{"compound": "AlInScN₃", "space_group": "Cm", "method": "DFT (PBEsol)", "calculated energy band gap [eV]": 1.99}
{"compound": "K2NiF4-type Ca₂GeO₄", "method": "DFT (PBE)", "calculated energy band gap [eV]": 3.30}
{"compound": "TiSiC₂", "space_group": "P3m1", "system": "+1% biaxial strain in the (0001) plane", "method": "HSE06+D3(BJ)", "calculated energy band gap [eV]": 1.96}
{"compound": "shandite-type In₂Ni₃S₂", "system": "+3% uniaxial strain along [0001]", "method": "DFT (PBE)", "calculated energy band gap [eV]": 0.00}